Simulation summary

crystal	system	method	remark	stable charge state at the a-InGaZnO4 VBM [e]	q at EF = E_CBM of amorphous InGaZnO4 [e]
oxygen-vacancy–nitrogen complex near the amorphous SiO2/amorphous InGaZnO4 interface (model no. 2)	5.7 Å into the amorphous SiO2 from interface 1	HISS	one site in one model; shallow levels aren't counted	1	-1